F6GeHg2 [P-1, triclinic]
functional: r²SCAN
net spin moment: 0.00 μB per atom